DFT results

r2SCAN shifted to the HSE06 gap run on Cm2O2(CO3) (Cmcm) finished: zero-frequency electronic refractive index = 1.93, ion-clamped dielectric constant = 3.72, n(589 nm) = 1.96, birefringence in the long-wavelength limit = 0.078, Δn(589 nm) = 0.082, Abbe value = 46
r2SCAN shifted to the HSE06 gap run on CdCeNa2O4 (P2/m, no. 10) finished: zero-frequency electronic refractive index = 1.93, ion-clamped dielectric constant = 3.72, n(589 nm) = 1.98, birefringence in the long-wavelength limit = 0.153, Δn(589 nm) = 0.173, Abbe value = 25
r2SCAN+U shifted to the HSE06 gap run on Co2ZnCdF8 (Cmmm, no. 65) finished: zero-frequency electronic refractive index = 1.54, ion-clamped dielectric constant = 2.38, n(589 nm) = 1.55, birefringence in the long-wavelength limit = 0.026, Δn(589 nm) = 0.027, Abbe value = 63
r2SCAN+rVV10 shifted to the HSE06 gap run on InAgBr4 (P-42c, no. 112) finished: zero-frequency electronic refractive index = 1.90, ion-clamped dielectric constant = 3.62, n(589 nm) = 1.96, birefringence in the long-wavelength limit = 0.002, Δn(589 nm) = 0.006, Abbe value = 19
r2SCAN+rVV10 shifted to the HSE06 gap run on Cs3KTe2O6 (P-3m1, no. 164) finished: zero-frequency electronic refractive index = 1.75, ion-clamped dielectric constant = 3.06, n(589 nm) = 1.78, birefringence in the long-wavelength limit = 0.071, Δn(589 nm) = 0.081, Abbe value = 30
r2SCAN shifted to the HSE06 gap run on K2B4O7 (P-1, no. 2) finished: zero-frequency electronic refractive index = 1.54, ion-clamped dielectric constant = 2.38, n(589 nm) = 1.55, birefringence in the long-wavelength limit = 0.025, Δn(589 nm) = 0.025, Abbe value = 85
r2SCAN shifted to the HSE06 gap + SOC run on LiRb2SbF6 (Fm-3m, no. 225) finished: zero-frequency electronic refractive index = 1.62, ion-clamped dielectric constant = 2.63, n(589 nm) = 1.65, Abbe value = 33, direct absorption onset at α = 1 μm⁻¹ = 5.61 eV, calculated onset–gap separation (E_onset − E_gap) = 0.54 eV
r2SCAN+rVV10 shifted to the HSE06 gap run on C13H11NO3S (P-1, no. 2) finished: zero-frequency electronic refractive index = 1.89, ion-clamped dielectric constant = 3.56, n(589 nm) = 1.99, birefringence in the long-wavelength limit = 0.415, Δn(589 nm) = 0.544, Abbe value = 7.9
r2SCAN+rVV10 shifted to the HSE06 gap run on AcTeF (P63/mmc, no. 194) finished: zero-frequency electronic refractive index = 2.45, ion-clamped dielectric constant = 6.01, n(589 nm) = 2.66, birefringence in the long-wavelength limit = 0.152, Δn(589 nm) = 0.133, direct absorption onset at α = 1 μm⁻¹ = 2.24 eV
r2SCAN shifted to the HSE06 gap run on K3InPu2O9 (P-3m1) finished: zero-frequency electronic refractive index = 2.21, ion-clamped dielectric constant = 4.86, n(589 nm) = 2.37, birefringence in the long-wavelength limit = 0.026, Δn(589 nm) = 0.038, direct absorption onset at α = 1 μm⁻¹ = 2.69 eV
r2SCAN shifted to the HSE06 gap run on GaBi3Sb2O11 (Pc, no. 7) finished: zero-frequency electronic refractive index = 2.20, ion-clamped dielectric constant = 4.86, n(589 nm) = 2.27, birefringence in the long-wavelength limit = 0.008, Δn(589 nm) = 0.010, Abbe value = 27
r2SCAN shifted to the HSE06 gap + SOC run on PbLi2Cs2Br6 (C2/m, no. 12) finished: zero-frequency electronic refractive index = 1.80, ion-clamped dielectric constant = 3.26, n(589 nm) = 1.86, birefringence in the long-wavelength limit = 0.044, Δn(589 nm) = 0.054, Abbe value = 18
r2SCAN shifted to the HSE06 gap run on TmHo2Rb3O6 (C2/m, no. 12) finished: zero-frequency electronic refractive index = 1.83, ion-clamped dielectric constant = 3.33, n(589 nm) = 1.85, birefringence in the long-wavelength limit = 0.059, Δn(589 nm) = 0.062, Abbe value = 43
r2SCAN+rVV10 shifted to the HSE06 gap run on Cu2RbI3 (Pnma, no. 62) finished: zero-frequency electronic refractive index = 2.05, ion-clamped dielectric constant = 4.22, n(589 nm) = 2.13, birefringence in the long-wavelength limit = 0.076, Δn(589 nm) = 0.094, Abbe value = 19
r2SCAN shifted to the HSE06 gap run on Ho2LuN3 (P-3m1) finished: zero-frequency electronic refractive index = 3.03, ion-clamped dielectric constant = 9.16, n(589 nm) = 3.05, birefringence in the long-wavelength limit = 0.004, Δn(589 nm) = 0.002, direct absorption onset at α = 1 μm⁻¹ = 1.43 eV
r2SCAN shifted to the HSE06 gap run on AgGe2BO6 (C2/c, no. 15) finished: zero-frequency electronic refractive index = 1.74, ion-clamped dielectric constant = 3.02, n(589 nm) = 1.76, birefringence in the long-wavelength limit = 0.034, Δn(589 nm) = 0.034, Abbe value = 45
r2SCAN+rVV10 shifted to the HSE06 gap run on ScK2SbTe4 (P2/m, no. 10) finished: zero-frequency electronic refractive index = 3.14, ion-clamped dielectric constant = 9.86, n(589 nm) = 4.76, birefringence in the long-wavelength limit = 0.603, Δn(589 nm) = 2.401, direct absorption onset at α = 1 μm⁻¹ = 1.76 eV
r2SCAN+rVV10 shifted to the HSE06 gap run on SnSrK2Cl6 (R3, no. 146) finished: zero-frequency electronic refractive index = 1.74, ion-clamped dielectric constant = 3.02, n(589 nm) = 1.78, birefringence in the long-wavelength limit = 0.018, Δn(589 nm) = 0.018, Abbe value = 23
r2SCAN+rVV10 shifted to the HSE06 gap run on PuKRb2Br6 (P21/c, no. 14) finished: zero-frequency electronic refractive index = 1.64, ion-clamped dielectric constant = 2.69, n(589 nm) = 1.66, birefringence in the long-wavelength limit = 0.009, Δn(589 nm) = 0.010, Abbe value = 46
r2SCAN+rVV10 shifted to the HSE06 gap run on Rb2BaNpTe4 (P2/m) finished: zero-frequency electronic refractive index = 2.47, ion-clamped dielectric constant = 6.09, n(589 nm) = 2.55, birefringence in the long-wavelength limit = 0.292, Δn(589 nm) = 0.704, direct absorption onset at α = 1 μm⁻¹ = 1.38 eV
r2SCAN+rVV10 shifted to the HSE06 gap run on InCuRbCl6 (C2, no. 5) finished: zero-frequency electronic refractive index = 1.70, ion-clamped dielectric constant = 2.88, n(589 nm) = 1.73, birefringence in the long-wavelength limit = 0.099, Δn(589 nm) = 0.120, Abbe value = 26
r2SCAN+U shifted to the HSE06 gap run on quadruple perovskite Fe4Cu3TmO12 (remark: 4f levels left out) finished: zero-frequency electronic refractive index = 2.85, ion-clamped dielectric constant = 8.14, n(589 nm) = 4.23, direct absorption onset at α = 1 μm⁻¹ = 2.03 eV, calculated onset–gap separation (E_onset − E_gap) = 0.00 eV, direct absorption onset at α = 10 μm⁻¹ = 2.16 eV
r2SCAN shifted to the HSE06 gap + SOC run on Bi2SnSe4 (Cmcm) finished: zero-frequency electronic refractive index = 4.89, ion-clamped dielectric constant = 23.9, n(589 nm) = 4.56, birefringence in the long-wavelength limit = 1.073, Δn(589 nm) = 0.503, direct absorption onset at α = 1 μm⁻¹ = 0.62 eV
r2SCAN+rVV10 shifted to the HSE06 gap run on C2H9N4O5P (P-1, no. 2) finished: zero-frequency electronic refractive index = 1.57, ion-clamped dielectric constant = 2.47, n(589 nm) = 1.59, birefringence in the long-wavelength limit = 0.195, Δn(589 nm) = 0.208, Abbe value = 52